Simulation summary

non-crystalline In–Ga–Zn oxide with [In]:[Ga]:[Zn] = 2:3:1, O vacancy holding one H (charge 0; as H on metal; the missing O was bonded to 2 In and 2 Ga; nearest metals Ga at 2.0 Å, Ga at 2.0 Å, In at 2.5 Å, In at 2.5 Å and In at 3.5 Å)
functional: HSE06
remark: not checked against measurements; a learned potential made the glass; a separate and much higher structure than the next lower charge's
energy with respect to the mean of the two adjacent charge states (positive means this state is never stable): 1.73 eV